Within DFT-r2SCAN, the As vacancy at the Ga core of the Frank partial of vacancy type in GaAs (F-43m) (Burgers vector 1/3⟨111⟩, line along ⟨110⟩, fault plane (111), lowest core structure found, one defect per 16.0 Å of line) (remark: this method missed its lab check in Si; includes the potential of a charged line, which depends on the cell; may include the metastable core's own relaxation) is found to have a binding energy to the dislocation (positive = attractive) at a Fermi level 0.09 eV above the VBM of 1.30 eV and a binding energy to the dislocation (positive = attractive) at a Fermi level 0.85 eV above the VBM of 2.18 eV.
the isolated W adatom on Cu(111) at an A step (square microfacet) was studied in transition-state theory on PBEsol with r2SCAN+rVV10's prefactor (remark: the same calculation in r2SCAN+rVV10 missed its lab check on barriers; the adatom is metastable, as it's lower once it enters or rearranges the surface), where its single-path rate of terrace migration by hopping at 25 °C equals 4.4e+10 s⁻¹.
Within HSEsol, lithium in an interstitial position complexed with a scandium-for-hafnium substitution (Li(i)–Sc(Hf)) in monoclinic HfO2 (P21/c, No. 14) (in its lowest form at each charge) (remark: not checked against measurements) is found to have a transition level ε(0/+) measured from the VBM of 0.28 eV, a rate of change with pressure of ET − EV for the (+1/0) level of 9 meV/GPa and a shift per unit pressure of the (+1/0) trap depth measured from the conduction band edge, EC − ET of 2 meV/GPa.
A surface Ti atom (bonded to 5 O, and to O of the adsorbate; 1.6 Å below the adsorbate-free surface's top heavy atom) beside intact adsorbed EtOH on surface-hydroxylated anatase TiO2(001) (4.7 OH_t/nm²) (coverage 0.78 per nm²) was studied in HSE06 ΔSCF on r2SCAN+rVV10 geometries (remark: the real surface's full reconstruction is left out; its calibration, in a metal, may not carry over; less sure for a transition metal in a compound), where its EB(Ti 2p3/2) (adsorbate-free surface E_vac = 0, calibrated to one experimental line) equals 463.86 eV.
The band of the symmetric Si-C stretch of CH3 bonded to Si (one mode per cell) at the reacting site after the step O-H* + SiMe3(NMe2) → O-SiMe3* + HNMe2 on AlN(10-10), with one OH on each top Al and one H on each top N (0.9 nm² cell) was studied in rev-vdW-DF2 (remark: not checked against measurements; the product may have lower forms), where its IR band intensity per simulation cell (electric field along the surface normal) equals 0.2 km/mol.
interstitial O in amorphous In-Ga oxide (In:Ga = 1:1) (at a site where it rests at charge 0 as a peroxide ion, with O bonded to Ga at 1.94 Å, In at 2.27 Å, and O bonded to Ga at 1.89 Å, Ga at 2.07 Å) was studied in HSE06 (relaxed in HSE06) (remark: a learned potential made the glass; not checked against measurements, and a related check on crystals missed; the RPA puts such levels lower in energy; one site in one model), where its transition level ε(2-/0) measured down from the CBM equals 0.66 eV.
the gas-phase silylation Ir(acac)(CO)2 + Si2Cl6 → Ir(SiCl3)(CO)2 + SiCl3OC(CH3)(CHC(CH3)(O)) (acac: acetylacetonate) was studied in ωB97M-V//ωB97X-D3(BJ) (remark: not checked against measurements; an atom bridges the metal and another atom in the product), where its molar reaction enthalpy ΔrH at T = 298 K equals 25.6 kJ/mol, its reaction Gibbs energy ΔrG at 100 °C and 1 bar equals 17.6 kJ/mol, its reaction Gibbs energy ΔrG at 200 °C and 1 bar equals 15.3 kJ/mol, its reaction Gibbs energy ΔrG at 300 °C and 1 bar equals 12.8 kJ/mol and its reaction Gibbs energy ΔrG at 400 °C and 1 bar equals 10.3 kJ/mol.
The band of the Si-O stretch of O bonded to Mo and Si (mixed with the Mo-O stretch of O bonded to Mo and Si; one mode per cell) at the reacting site before the step O-MoCl3(OH)* + H2O → O-MoCl2(OH)2* + HCl (earlier: MoCl5 binds at O-H and loses Cl as HCl, then H2O replaces the grafted group's Cl with OH, releasing HCl) on (101) surface of α-cristobalite SiO2 with 4.9 Q³ silanols/nm² (1.6 nm² cell) was studied in rev-vdW-DF2, where its average length of the stretching bonds equals 1.678 angstrom.
Within DFT-HSE06, Au on Si's site next to interstitial Li in diamond cubic Si (Fd-3m) (net spin 1 μB at charge -1 and 0 μB at charge -2) (remark: the carrier changes its orbital on the way; such barriers missed their lab check, and real ones can be far lower) is found to have an Eb,n (classical, CC diagram, q = -1 before capture) of 0.02 eV and an electron capture barrier from Marcus theory (initial charge state -1) of 0.02 eV.
A surface Ge atom (bonded to 3 Ge, and to Ti of the adsorbate; 0.3 Å below the adsorbate-free surface's top heavy atom) beside intact adsorbed Ti(NMe2)4 on bare Ge(100) slab with p(2×2) dimer buckling (coverage 0.78 per nm²) was studied in r2SCAN on r2SCAN+rVV10 geometries, where its atoms-in-molecules (AIM) charge on Ge in the ground state equals -0.25 e and its atoms-in-molecules (AIM) charge on Ge with the core vacancy present and its charge counted equals -0.51 e.
Within LAK on r2SCAN geometries, bulk AlP (F-43m) in which 3.12% of the phosphorus sites are occupied by tellurium (impurity density 7.6×10²⁰ cm⁻³) (periodic array of neutral dopants, at the undoped r2SCAN lattice, no spin-orbit coupling) (remark: not checked against measurements) is found to have a Fermi energy above the conduction band edge for jellium doping of the pure host to the same electron density of 0.324 eV.
A Ga atom (bonded to 4 O at 1.84 to 2.02 Å) in amorphous gallium-zinc oxide (5:1 Ga:Zn) (defect-free, quenched sample 5) was studied in DFT-r2SCAN (remark: such values missed their lab check; a learned potential made the glass), where its ⁷¹Ga quadrupolar coupling constant C_Q equals -30.2 MHz and its quadrupole asymmetry parameter η equals 0.42.
The band of the symmetric N-H stretch of NH2 bonded to Si (one mode per cell) at the reacting site before the step N-H* + N-HfCl3* → (N)2HfCl2* + HCl (earlier: HfCl4 binds at N-H and loses Cl as HCl) on (0001)-oriented β-Si3N4 with 6.0 NH2 and 6.0 NH surface species per nm² (1.5 nm² cell) was studied in DFT-PBEsol (remark: not checked against measurements; rough, from few k-points), where its absolute IR intensity A per cell (E ∥ surface, both directions summed) equals 5.5 km/mol.
Within DFT-r2SCAN, an O atom (bonded to 3 In and 1 Ga; 3.62 Å from the defect) at an O vacancy with one H 3.3 Å away (charge -1; as H on metal; the missing O was bonded to 2 Ga and 1 Zn; the metals nearest to the vacant site are Ga at 1.6 Å, In at 2.0 Å, Ga at 2.2 Å, Zn at 3.3 Å and In at 3.7 Å) in amorphous In-Ga-Zn oxide (In:Ga:Zn = 10:1:1) (remark: such values missed their lab check; a learned potential made the glass; it may ionize in a larger cell; metals trap two of the electrons, and in HSE06 such forms are almost never as stable as charge +1; includes a lasting rearrangement of the glass) is found to have a ¹⁷O quadrupole coupling constant (C_Q) of 1.94 MHz and a quadrupole asymmetry parameter η of 0.55.
Within DFT-r2SCAN, B on Si's site with added H near the interface of SiO2 on Si(001) (model 2) (8.0 Å into the Si from interface 1) (remark: one site in one model; not checked against measurements) is found to have a binding energy (positive = bound) relative to interstitial H located 7.0 Å into the Si, with the Fermi level at the Si valence band maximum of 0.84 eV, an E_bind w.r.t. interstitial H lying 7.0 Å into the Si (mid-gap Fermi energy in Si, positive for exothermic binding) of 0.84 eV and a binding energy with respect to the hydrogen interstitial 7.0 Å deep in the silicon (positive when bound) for a Fermi level at the silicon conduction band edge of 0.41 eV.
Within DFT-r2SCAN, P_Ti in a-TiB2 (mean over sites) (remark: a learned potential made the glass) is found to have a net Bader charge of P of -0.60 e, a V_Bader(P) of 15.5 Å³, a local magnetic moment of P of 0 Bohr magnetons and a shortest interatomic distance from P of 1.97 angstrom.
t-phase Hf0.75Zr0.25O2 (space group P42/nmc) with 6.25 cation% Ti (stress-free, one quasi-random Hf23Zr7Ti2O64 cell) was studied in DFT (LDA) (remark: not checked against measurements; the cell is held, and may deform if free; the atoms moved further after the cell was relaxed, which leaves some stress), where its ε∞ (mean) equals 5.38.
Within RPBE, substitutional Ru (Ni site) at the (101) twin boundary of NiSi in the MnP structure (0.99 solute atoms per nm²) (remark: not checked against measurements; a lower structure may exist; the solute's site lies off the boundary plane) is found to have an E_seg (best site, relative to the matching site in bulk NiSi, negative if bound) of 0.11 eV.
The band of the symmetric Ga-C stretch of CH3 bonded to Ga (one mode per cell) at the reacting site after the step GaMe3 → GaMe2* + Me* on bare Ru(0001) (1.0 nm² cell) was studied in r2SCAN+rVV10 (remark: the product may have lower forms), where its average length of the stretching bonds equals 1.993 angstrom and its Cartesian force constant of the bonded pair projected onto the bond axis equals 9.0 eV/Å².
Within LAK ΔSCF on r2SCAN geometries, an O atom (neighbours Ga at 1.89 Å (which has 4 O), Zn at 1.97 Å (4 O), Zn at 2.01 Å (4 O), In at 2.25 Å (6 O); 3.89 Å from the defect) at an O vacancy (charge +2; the missing O was bonded to 1 In, 1 Ga and 1 Zn; nearest metals Zn at 2.7 Å, Zn at 2.7 Å, Ga at 2.8 Å, In at 3.1 Å and Ga at 3.6 Å) in amorphous mixed oxide of indium, gallium and zinc in the atomic proportions 2:1:2 (remark: not checked against measurements; a learned potential made the glass; includes a lasting rearrangement of the glass; without the cell's charged background, about 0.2 eV higher per unit of positive charge) is found to have an oxygen 1s core-level binding energy minus its mean value in the film without defects of 0.67 eV.
Within RPBE//rev-vdW-DF2, (CH3)2NNH2 adsorbed on Mo(110) precovered with 2.3 (Cp) per nm² (1.75 nm² cell) (remark: the same calculation in rev-vdW-DF2 missed its lab check on clean surfaces; the clean surface's cell may differ in width) is found to have a shift in adsorption energy vs. the clean surface (positive if weaker) of 1.05 eV.
Within DFT-r2SCAN, a sulfur-for-oxygen substitution (SO) in c-In2O3 (charge +2, C1 symmetry, atom: the defect's S, with 1 O and 3 In as neighbours) is found to have a maximum eigenvalue of the atom's 3×3 on-site Hessian block (all other atoms frozen) of 23.5 eV/Å², a second-largest eigenvalue of the single-atom Hessian (all other atoms frozen) of 17.0 eV/Å² and a self-force constant along the softest principal axis with the rest of the lattice frozen of 7.14 eV/Å².
Within DFT-r2SCAN, a Zn atom (bonded to 5 O at 2.02 to 2.33 Å) in amorphous mixed oxide of indium, gallium and zinc in the atomic proportions 2:3:1 (defect-free, quenched sample 6) (remark: such values missed their lab check; a learned potential made the glass) is found to have a nuclear quadrupole coupling constant C_Q of ⁶⁷Zn of 15.3 MHz and a quadrupole asymmetry parameter η of 0.86.
a layer of atomic O on the Si-terminated MnP-type RhSi(011) surface (axes b < a < c, 5.1 O atoms/nm²) was studied in BEEF-vdW on rescaled rev-vdW-DF2 geometries (remark: the same calculation in rev-vdW-DF2 missed its lab check on pure metals; metastable, as a structure with a displaced host atom lies lower), where its average binding energy per O with μ_O = E(H2O, g) − E(H2, g), negative if exothermic equals -0.09 eV.